Calculated properties

## barium tin bromide Ba₉Sn₅Br₁₆ (R3̄m)
DFT (r2SCAN) results
theoretical band gap: 0.00 eV

## Cu-Be compound CuBe (P6₃/mmc)
DFT (r2SCAN) results
theoretical band gap: 0.00 eV

## CaMgMn2O4 (R-3m)
hybrid DFT (HSE06) results
theoretical band gap: 3.70 eV

## Fe2Al (P-3m1)
revTPSS results
theoretical band gap: 0.00 eV

## Rb₇Th₂PSe₁₀ (Cm)
hybrid DFT (HSE06) results
theoretical band gap: 2.58 eV

## Li4LuSc3C2O4 (R-3m)
DFT (r2SCAN) results
theoretical band gap: 0.79 eV

## moganite (silica) (C2/c)
hybrid DFT (HSE06) results
theoretical band gap: 7.77 eV
lab value: SiO2 (quartz, P3121): band gap = 9.0 eV (approximate)

## ordered Cd₀.₂₅Zn₀.₇₅Se₀.₅S₀.₅ (P4̄m2)
hybrid DFT (HSE06) results
theoretical band gap: 2.28 eV

## BaPbHfTiS₆ (P2₁/m)
hybrid DFT (HSE06) results
theoretical band gap: 1.38 eV

## CuBSe2 (P-4m2)
DFT (r2SCAN) results
theoretical band gap: 0.60 eV

## zinc metaborate (I4̄)
hybrid DFT (HSE06) results
theoretical band gap: 6.99 eV

## alpha-tin monosulfide (Pnma)
DFT (r2SCAN) results
theoretical band gap: 1.17 eV
lab value: band gap = 1.09 eV (orthorhombic, 300 K, direct)